DFT results

tetragonal ordered ZnSe₀.₂S₀.₈ (I4̄m2), Se self-interstitial (Seᵢ) by r²SCAN with HSE06 band edges → unpaired electrons (charge +2) 0.00, unpaired electrons (charge +1) 1, unpaired electrons (charge 0) 0.00
monoclinic TiGeO₄ (P2₁/c), Nb atom occupying a Ti lattice site (NbTi) by r²SCAN with HSE06 band edges (remark: further charges may be stable) → unpaired electrons (charge +1) 0.00, unpaired electrons (charge 0) 1